{"compound": "Ca₇CuZn₈O₁₆(010)", "space_group": "Pmn2₁", "method": "PBEsol", "ionisation energy [eV]": 5.88}
{"compound": "CaPbI₄", "space_group": "C2/m", "method": "r2SCAN+rVV10", "bulk elastic modulus [GPa]": 14}
{"compound": "Ni3CoO6", "space_group": "Pc", "method": "r²SCAN", "ΔEf [eV/atom]": -1.14}
{"compound": "Ta5Ge3", "space_group": "I4/mcm", "system": "(112) surface", "method": "r²SCAN", "work function [eV]": 3.92}
{"compound": "ordered GaSe₀.₅S₀.₅", "space_group": "P6₃mc", "method": "HSEsol", "calculated direct band gap [eV]": 2.42, "calculated band gap in the presence of spin-orbit coupling [eV]": 2.27, "crystal density [g cm⁻³]": 4.39, "E_compound − E_competing phases [meV/atom]": 11}
{"compound": "Li₆Cd₂ZnSi₃Se₁₂", "space_group": "Pc", "method": "r2SCAN+rVV10", "shear modulus [GPa]": 16, "modulus of elasticity [GPa]": 42}
{"compound": "Li₂YPt₃", "space_group": "P6/mmm", "method": "r²SCAN", "bulk elastic modulus [GPa]": 124}
{"compound": "La₄Nd₂O₉", "space_group": "P3̄m1", "method": "DD-RSH-CAM", "remark": "4f levels left out", "calculated band gap energy Eg from DD-RSH-CAM [eV]": 6.36}
{"compound": "BaLa₂MnO₅(102)", "space_group": "I4/mcm", "method": "r²SCAN", "remark": "on (102), next to Mn", "DFT-r2SCAN energy of side-by-side H₂ dissociation products [eV]": 0.28}
{"compound": "YIn₅(BO₃)₆", "space_group": "P3̄", "system": "neutral O vacancy defect (VO)", "method": "r²SCAN", "net magnetic moment of the vacancy supercell relative to the pristine supercell [μ_B]": 0.00}
{"compound": "ordered Ba₀.₅Sr₄Ca₀.₅Be₂TiN₆", "space_group": "P4/nmm", "method": "HSE06", "calculated band-gap energy [eV]": 1.52}
{"compound": "CaMg₂As₂", "space_group": "P3̄m1", "method": "evGW0 from r2SCAN", "Eg^dir (evGW₀) [eV]": 2.97}
{"compound": "Ge₂Si(001)", "space_group": "Imma", "method": "r²SCAN", "surface energy γ [J/m^2]": 1.14}
{"compound": "CaScHfN₃", "space_group": "P3₁12", "method": "r²SCAN", "ΔEf [eV/atom]": -1.87}
{"compound": "MoIr₂", "space_group": "P2₁/m", "method": "r²SCAN", "mean energy for a set of vacant lattice sites [eV]": 2.51}
{"compound": "Li₃In₁₁N₁₂", "space_group": "Cm", "method": "a learned potential, on a structure that the potential relaxed and DFT didn't", "MLIP-relaxed volume (no DFT relaxation) [Å3/atom]": 14.17, "MLIP formation energy (MLIP-relaxed structure, no DFT relaxation) [eV/atom]": -0.095, "machine-learned force field energy above the hull of competing phases (MLFF-optimised geometry, not optimised by DFT) [meV/atom]": 31}
{"compound": "Ru3Al2Si2", "space_group": "I4/mmm", "method": "r²SCAN", "shear modulus [GPa]": 120, "modulus of elasticity [GPa]": 304}
{"compound": "Ca₃Ir₂", "space_group": "R3̄", "method": "r²SCAN", "crystal density [g cm⁻³]": 6.82, "E_compound − E_competing phases [meV/atom]": 162, "cohesive energy (E_coh) [eV/atom]": 4.34, "DOS at the Fermi level [per eV per atom]": 0.52}
{"compound": "Ca₇BeZn₁₆Sb₁₆(101̄2)", "space_group": "P3m1", "method": "r²SCAN", "surface energy γ [J/m^2]": 0.43}
{"compound": "ZrRuTe", "space_group": "F-43m", "system": "(100) surface", "method": "r²SCAN", "surface energy γ [J/m^2]": 1.63}
{"compound": "ordered ThTe₁.₅Se₀.₅(102)", "space_group": "P2₁/m", "method": "r2SCAN+rVV10", "surface energy γ [J/m^2]": 0.68}
{"compound": "Ta₂O₅", "space_group": "I4/mmm", "method": "r²SCAN", "magnetic moment [μB per atom]": 0.00}
{"compound": "Hf₂Be₂PbTe₂", "space_group": "Cmmm", "method": "r2SCAN+rVV10, with faces that a learned potential relaxed and DFT didn't", "E_f (5 nm NP, from slabs relaxed by MLIP, not DFT) [eV/atom]": -0.339}
{"compound": "Li₄NiSn₄O₁₂", "space_group": "P2₁", "method": "r²SCAN", "bulk elastic modulus [GPa]": 106}
{"compound": "TiCu4", "space_group": "I4/m", "system": "(121) surface, slab: large", "method": "learned potential, on a structure that it relaxed and DFT didn't", "MLIP adsorption energy of Cl (MLIP-relaxed structure, no DFT relaxation) [eV]": -1.90, "adsorption energy of OH predicted by a machine-learned interatomic potential on its own optimized structure, with no DFT optimization [eV]": -1.29, "adsorption energy difference (Cl minus OH) from a machine-learning interatomic potential at its own optimized geometry without DFT reoptimization [eV]": -0.61}
{"compound": "Na₃Cu₄O₈", "space_group": "P1̄", "method": "r²SCAN", "mean atomic volume [Å3/atom]": 11.8}
{"compound": "PdPtIn₂(110)", "space_group": "P4/mmm", "method": "r²SCAN", "surface energy γ [J/m^2]": 0.79}
{"compound": "HfW₂O₆", "space_group": "Pnma", "method": "r²SCAN", "crystal density [g cm⁻³]": 9.90, "E_compound − E_competing phases [meV/atom]": 118, "cohesive energy (E_coh) [eV/atom]": 6.92}
{"compound": "BeGeP₂(100)", "space_group": "Pna2₁", "method": "r²SCAN", "surface energy γ [J/m^2]": 1.00}
{"compound": "Sr₂CuAsTe", "space_group": "P6₃/mmc", "method": "an optimally tuned hybrid (PBE-based)", "tuned short-range exact-exchange mixing parameter [%]": 27.6, "Wannier spread Ω of the orbital used for tuning [Å²]": 3.65}
{"compound": "SrPt₃Al₂", "space_group": "P6/mmm", "method": "r²SCAN", "magnetic moment [μB per atom]": 0.00}
{"compound": "Na₃BiO₄", "space_group": "P2/c", "method": "r2SCAN+rVV10", "ΔEf [eV/atom]": -1.57, "experimental value": "formation enthalpy -291 kcal/mol (298 K)"}